Calculated properties

## hydroxylated (1̄11) surface of monoclinic ZrO₂ with 4.5 bridging OH groups per nm², surface O atom (bonded to H and Zr, and to Hf of the adsorbate; 0.2 Å above the adsorbate-free surface's top heavy atom) beside intact adsorbed Hf(MeCp)2Me(OMe), coverage = 0.75/nm2
r²SCAN on r²SCAN+rVV10 geometries results
ground-state partial charge on O from Bader analysis: -1.32 e
Bader charge on O in the core-hole state, including the charge of the hole: -0.90 e

## baddeleyite-type HfO₂, Re_Hf, charge +3, atom: O with 1 Re at 1.84 Å and 2 Hf at 2.26 to 2.31 Å, 1.8 Å from the defect
DFT (r2SCAN) results
ground-state q_Bader(O): -1.03 e
shift in the QTAIM atomic charge of O from its value in the defect-free crystal: 0.26 e